DFT results

crystal, symmetry, method, formation energy per atom [eV/atom], observed
Mg4Rh3Pt9, Pm-3m, DFT-r2SCAN, -0.53, -
Nb14Ba13O42, P-1, DFT-r2SCAN, -3.12, -
Be2Pt3La, Imm2, DFT-r2SCAN, -0.73, -
VHfTe, P4/nmm, r²SCAN+rVV10, -0.45, -
Ag3SiO4, C2/c, DFT-r2SCAN, -1.22, -
TiTlTe2, P6_3/mmc, DFT-r2SCAN, -0.65, -
Mo2Mg4O9, C2/c, r²SCAN+U, -2.55, -
Li3VS3O12, P-1, DFT-r2SCAN, -1.90, -
CrBi30GdSe40S8, P1, r²SCAN+rVV10, -0.41, -
MgSrO2, Pnma, DFT-r2SCAN, -2.89, -
W2Sr3O9, C2/c, DFT-HSE06, -2.69, -
Cs6Ga17Ge4As13, F-43m, r²SCAN+rVV10, -0.36, -
MgBiAsBr2, R3m, HSE06+D3, -0.92, -
PaAlCl8, I-4, DFT-r2SCAN, -1.98, -
PaTlO3, Pm-3m, DFT-r2SCAN, -2.95, -
LiTi7V7O24(SO4), P1, r²SCAN+U, -2.73, -
InNO4HF, C2/m, HSE06+D3, -1.09, -
Sc4GaS5, R-3m, DFT-r2SCAN, -1.83, -
V24Sc6C25, P4/m, DFT-r2SCAN, -0.64, -
SbAsO4, C2221, DFT-HSE06, -1.25, -
cubic ScN, -, DFT-PBEsol, -2.07, "formation enthalpy = -75 kcal/mol, or -1.63 eV/atom (298 K)"
Pt3NiSi4, Pm, DFT-r2SCAN, -0.64, -
ReWTi2, Fm-3m, DFT-r2SCAN, -0.13, -
In14Ni12RbCs, P-3m1, r²SCAN+rVV10, -0.21, -